[HSE06 (partly with r2SCAN force constants) + T-matrix and Boltzmann transport] β-Si3N4 (space group #176), scandium dopant on a silicon site, net charge -1 per defect, number density 1 x 10^20/cm^3, scattering by free charge carriers excluded (remark: the same calculation in r2SCAN missed its lab check on dopants that give free carriers; this method makes the pure crystal's conductivity far too high): average defect scattering rate of 2 THz phonons from mass contrast alone = 0.049 ns⁻¹, average defect scattering rate of 3 THz phonons from mass contrast alone = 0.35 ns⁻¹, average defect scattering rate of 4 THz phonons from mass contrast alone = 0.96 ns⁻¹, average defect scattering rate of 6 THz phonons from mass contrast alone = 8.5 ns⁻¹, average defect scattering rate of 8 THz phonons from mass contrast alone = 21 ns⁻¹, average defect scattering rate of 12 THz phonons from mass contrast alone = 18 ns⁻¹
[B2GP-PLYP-D3(BJ)//ωB97X-D3(BJ)] PdF3⁻ formation by electron attachment to gas-phase PdF4 with loss of a neutral fluorine atom (remark: not checked against measurements): thermochemical threshold at 0 K = -3.06 eV
[PBE0-D3(BJ)] gaseous BiMe2: dipole moment of the molecule, μ = 0.12 D, E_HOMO = -5.34 eV, calculated ε_LUMO − ε_HOMO = 3.03 eV, ZPE = 186.1 kJ mol⁻¹, S°_298 = 333 J/(mol K), harmonic frequency of the mode with the highest IR intensity = 478 1/cm
[r2SCAN+rVV10 on rescaled r2SCAN geometries] Mo (space group #229), bromine interstitial migration (remark: not checked against measurements; the small cell strains the interstitial, raising its energy; the small cell strains the saddle, raising its energy): classical energy barrier to three-dimensional migration (no ZPE) = 0.04 eV, 3D diffusion barrier with r2SCAN zero-point correction = 0.03 eV
[scalar-relativistic LDA] isolated neutral Y–Pd diatomic system, collision: head-on, energy: CM frame, electronic state: lowest found (remark: not checked against measurements): closest-approach distance at 1000 eV = 0.675 Å, closest-approach distance at 3000 eV = 0.4772 Å
[HSE06 on r2SCAN geometries] excess Rh atom dissolved in methylated organosilicate (SiCOH), one –CH3 per Si, charge q = -1, EF − E_VBM = Eg/2, mean of the per-cell minimum-energy sites (remark: not checked against measurements; the glass is a bond-switching model): E_sol vs. isolated Rh atom = 0.08 eV
[PBEsol on HSE06 geometries] InGaZnO4 (space group P2/m), Si on Ga's site next to a vacancy of Zn, Ga and Zn ordered in rows, charge 0, spin 1/2, about C1 symmetry (remark: this charge is never the stable one): N↑ − N↓ summed over all Ga atoms = -0.01 electrons, N↑ − N↓ summed over all In atoms = 0.00 electrons, N↑ − N↓ summed over all O atoms = 0.98 electrons, N↑ − N↓ summed over all Si atoms = 0.00 electrons, N↑ − N↓ summed over all Zn atoms = 0.03 electrons
[r2SCAN+rVV10] antipolar orthorhombic (Pbca) Hf0.5Zr0.5O2 with Al on 12.5% of the cation sites, Si on 6.25% of the cation sites and compensating vacancies on 3.12% of the O sites, stress-free, one quasi-random Hf13Zr13Al4Si2O62 cell: effective number of nearest neighbors of Si = 4.4, mean Si bond length = 1.681 Å, effective number of nearest neighbors of O = 2.9, mean O bond length = 2.037 Å